Computed values

With SCAN, we obtain for stishovite (silica) a relative energy E_rel (reference: P6322 structure) of 116.4 meV atom⁻¹.